{"compound": "ZnTe", "space_group": "F-43m", "system": "+3.6% shear strain between [110] and [001]", "method": "PBEsol", "CBM effective mass [mₑ]": 0.08, "measured": "unstrained ZnTe (cubic, F-43m): electron mass = 0.122 m_e"}
{"compound": "Bi4S3Te3", "space_group": "Cm", "system": "+1.5% biaxial strain in the (0001) plane", "method": "rev-vdW-DF2", "remark": "doubtful: it relaxed to a cell whose proportions differ from the given one's by over 8%", "CBM effective mass [mₑ]": 0.29}
{"compound": "HLa2LiO3", "space_group": "#71", "method": "PBEsol", "CBM effective mass [mₑ]": 0.62}
{"compound": "HgSnS", "space_group": "P3m1", "method": "r2SCAN", "remark": "doubtful: the gap is so narrow that the bands may be inverted", "CBM effective mass [mₑ]": 0.25}
{"compound": "C14H12N2O4", "space_group": "#2", "method": "r2SCAN+D3(BJ)", "remark": "doubtful: the cell may not be fully relaxed", "CBM effective mass [mₑ]": 3.05}
{"compound": "ordered Cs0.25Rb0.75Na0.5Li0.5Te", "space_group": "#42", "method": "PBEsol", "CBM effective mass [mₑ]": 0.22}
{"compound": "Br6CdSi", "space_group": "#148", "method": "WC", "CBM effective mass [mₑ]": 0.25}
{"compound": "ordered Rb0.5K0.5AgTe", "space_group": "#164", "method": "TASK", "CBM effective mass [mₑ]": 0.15}
{"compound": "C6H12N3OP", "space_group": "R3m", "system": "at 2 GPa", "method": "r2SCAN+D3(BJ)", "CBM effective mass [mₑ]": 0.97}
{"compound": "Li2BaPH", "space_group": "Cmcm", "method": "r2SCAN", "CBM effective mass [mₑ]": 0.43}
{"compound": "C2N2O6S2", "space_group": "#15", "system": "under an applied pressure of 6 GPa", "method": "r2SCAN+D3(BJ)-ATM", "CBM effective mass [mₑ]": 2.75}
{"compound": "Mg5PbSSe5", "space_group": "#146", "method": "vdW-DF3-opt2", "CBM effective mass [mₑ]": 0.29}
{"compound": "Ag2CdSiSe3Te", "space_group": "Cm", "system": "at 1.5 GPa", "method": "PBEsol", "CBM effective mass [mₑ]": 0.07}
{"compound": "lanthanum niobate", "space_group": "#141", "system": "lattice parameters set to LuNbO4 values", "method": "SCAN", "CBM effective mass [mₑ]": 1.01}
{"compound": "CCl6Ga4O", "space_group": "#160", "system": "under an applied pressure of 1 GPa", "method": "r2SCAN+D3(BJ)-ATM", "remark": "doubtful", "CBM effective mass [mₑ]": 1.31}
{"compound": "BaCaCdP2", "space_group": "#36", "system": "lattice parameters set to BaCaZnP2 values", "method": "r2SCAN", "CBM effective mass [mₑ]": 0.38}
{"compound": "H3Li3O3W", "space_group": "#146", "method": "PBEsol", "remark": "doubtful", "CBM effective mass [mₑ]": 4.03}
{"compound": "Mg2Se5TeZn4", "space_group": "#8", "method": "GLLB-SC", "CBM effective mass [mₑ]": 0.15}
{"compound": "ilmenite nickel titanate", "method": "PBEsol", "CBM effective mass [mₑ]": 2.44}
{"compound": "K2O4PTl", "space_group": "#44", "system": "biaxially strained by +1.5% in the (001) plane, cell otherwise fixed", "method": "r2SCAN", "remark": "doubtful", "CBM effective mass [mₑ]": 0.99}
{"compound": "PbGe7SeTe7", "space_group": "Cm", "method": "PBEsol", "remark": "doubtful: the gap is so narrow that the bands may be inverted", "CBM effective mass [mₑ]": 0.36}
{"compound": "K2NiF4-type strontium orthotitanate", "method": "SCAN", "remark": "doubtful", "CBM effective mass [mₑ]": 0.65}
{"compound": "ordered PbZr0.5Ti0.5N2", "space_group": "#99", "method": "r2SCAN+rVV10", "remark": "doubtful", "CBM effective mass [mₑ]": 0.39}
{"compound": "Ba2YNbO6", "space_group": "Fm-3m", "system": "+1% uniaxial strain along [111]", "method": "PBEsol", "remark": "doubtful", "CBM effective mass [mₑ]": 0.66}